Formula	Space group	Functional	Bulk modulus [GPa]
ZnCO3·5H2O	P-1, triclinic	r²SCAN+rVV10	30